DFT results

crystal; symmetry; theory; result; experiment
Rh4ScSi2; Pnma; r2SCAN; "density 8.66 g/cm³; energy above competing phases -54 meV/atom; cohesive energy 6.03 eV/atom; states at Fermi level 0.39 per eV per atom"; -
Ga5Mn2; P4/mbm; r2SCAN; "density 7.32 g/cm³; energy above competing phases 18 meV/atom; cohesive energy 3.10 eV/atom; states at Fermi level 0.35 per eV per atom"; -
Co3Fe4B2; P4/mmm; r2SCAN; "density 7.88 g/cm³; energy above competing phases 127 meV/atom; cohesive energy 5.14 eV/atom; states at Fermi level 0.60 per eV per atom"; -
Ni6TiSi; Fm-3m; r2SCAN; "density 8.18 g/cm³; energy above competing phases 48 meV/atom; cohesive energy 5.04 eV/atom; states at Fermi level 0.26 per eV per atom"; -
CoTa2; I4/mcm; r2SCAN; "density 15.23 g/cm³; energy above competing phases -39 meV/atom; cohesive energy 7.06 eV/atom; states at Fermi level 0.80 per eV per atom"; -
V2B3; Cmcm; r2SCAN; "density 5.42 g/cm³; energy above competing phases 2 meV/atom; cohesive energy 6.43 eV/atom; states at Fermi level 0.39 per eV per atom"; -
LaYScAlO6; P-1; r2SCAN; "density 5.61 g/cm³; energy above competing phases 45 meV/atom; cohesive energy 6.97 eV/atom"; -
Ga2Y; P42/mmc; r2SCAN; "density 6.06 g/cm³; energy above competing phases 7 meV/atom; cohesive energy 4.03 eV/atom; states at Fermi level 0.44 per eV per atom"; -
AlScO3 perovskite; Pnma; r2SCAN; "density 4.29 g/cm³; energy above competing phases 15 meV/atom; cohesive energy 6.80 eV/atom"; density = 4.28 g/cm³ (perovskite)
MoTiB4; P6/mmm; r2SCAN; "density 6.03 g/cm³; energy above competing phases 71 meV/atom; cohesive energy 6.56 eV/atom; states at Fermi level 0.36 per eV per atom"; -
Al5Zn4Mg6Na5S20; Pc; r2SCAN; "density 2.42 g/cm³; energy above competing phases 28 meV/atom; cohesive energy 3.85 eV/atom"; -
LaReN2; P4/mmm; r2SCAN; "density 10.32 g/cm³; energy above competing phases -18 meV/atom; cohesive energy 6.32 eV/atom; states at Fermi level 0.33 per eV per atom"; -